formula	space group	case	theory	remark	result
HfTaMoC₃	P3̄m1	-2.25% uniaxial strain along [11-20], other dimensions held	PET-MAD-S 1.6 (machine-learned potential)	-	energy relative to the unstrained cell 8.425 meV/atom; uniaxial stress, positive in tension -10.94 GPa
HfNbO4	P-4m2	+3.6% uniaxial strain along [001]	PET-OMAD-S (machine-learned potential)	-	energy relative to the unstrained cell 10.59 meV/atom; uniaxial stress, positive in tension 8.376 GPa
FeNiB	Fmmm	+3% uniaxial strain along [001], other dimensions held	DFT (PBEsol)	doubtful	energy relative to the unstrained cell 9.974 meV/atom
NaO₄I	I4₁/a	+2.4% uniaxial strain along [110]	r2SCAN meta-GGA	-	energy relative to the unstrained cell 1.023 meV/atom; uniaxial stress, positive in tension 0.961 GPa
rutile ZnF₂	-	+1.6% uniaxial strain along [100]	DFT (PBEsol)	-	energy relative to the unstrained cell 0.364 meV/atom; uniaxial stress, positive in tension 0.743 GPa
rock-salt ScN	Fm-3m	+2.4% biaxial strain in the (001) plane, other dimensions held	PET-MAD-S 1.6 (machine-learned potential)	-	energy relative to the unstrained cell 18.60 meV/atom; mean in-plane stress, positive in tension 10.31 GPa
LaPd₂Ga₃	P6/mmm	+2.4% biaxial strain in the (10-10) plane, other dimensions held	CHGNet 0.3.0 (machine-learned potential)	-	energy relative to the unstrained cell 13.04 meV/atom; mean in-plane stress, positive in tension 4.338 GPa
Mo₄Re	C2/m	+1% biaxial strain in the (001) plane, other dimensions held	DFT (PBEsol)	doubtful	energy relative to the unstrained cell 5.934 meV/atom